Calculated properties

At the r2SCAN level, a Zn atom (bonded to 4 O at 1.89 to 2.03 Å) in low-density non-crystalline InGaZnO4 (mass density 5.53 g/cm³) (quenched, defect-free, sample ID 1) (remark: such values missed their lab check; a learned potential made the glass) shows a quadrupole coupling C_Q of ⁶⁷Zn of 21.2 MHz and a field-gradient asymmetry η of 0.57.